Computed values

cubic Al2Y in Fd-3m, no. 227, V_Al–V_Y complex / RPBE (remark: not checked against measurements) / binding energy (Al vacancy and Y vacancy, positive = bound) 0.24 eV
cubic RuAl in Pm-3m, no. 221, V_Ru–V_Al complex / RPBE (remark: not checked against measurements; its lowest form is 2 × Ru vacancy plus Ru on Al's site; uses lower magnetic states in which it wasn't relaxed) / binding energy (2 × Ru vacancy and Ru on Al's site, positive = bound) 0.39 eV
germanium substituting for boron next to an adsorbed hydrogen atom in suspended monolayer h-BN / r²SCAN+rVV10 (remark: depends on the cell's size; not checked against measurements) / binding energy (neutral pair from neutral constituents, positive = bound) 3.53 eV
Pd2Si in P-62m, Si on Pd's site paired with one Pd vacancy / PBEsol (remark: not checked against measurements; its lowest form is 2 × Pd vacancy plus Si interstitial; may not be converged with the cell's size; may depend on the cell's size; the crystal distorts easily, so it may depend on the cell) / binding energy (2 × Pd vacancy and Si interstitial, positive = bound) 0.16 eV